First-principles data

With DFT-HSE06, we obtain for the (101̄0) surface plane of trigonal Ni₂Si₆Ti (space group P3̄m1) (6.4 Å film) (remark: doubtful: it includes the strain energy of another functional's geometry) a surface energy γ of 1.60 J m-2. Calculations on a (110) thin film of Ga₂Pd₂PtRh (about 7 Å thick (on the ordered crystal's own axes), with In for the outermost Ga) with DFT-HSE06 yield an electronic density of states near the Fermi level (within about 0.2 eV) of 0.426 states/eV per atom. With DFT-r2SCAN, we obtain for a neutral Ga vacancy (site 4 of 6) in Ga6NPAs4 (space group Cm) (36-atom cell) (remark: doubtful: the result may have an error that comes from the set-up or the analysis) an average displacement of first-nearest-neighbor atoms away from the defect site of 0.451 Å. With SCAN, we obtain for a neutral H interstitial in MgFePO5 (space group P1) (32-atom cell, from the pure elements) (remark: doubtful: it includes the strain energy of another functional's geometry) a defect formation energy of -0.31 eV.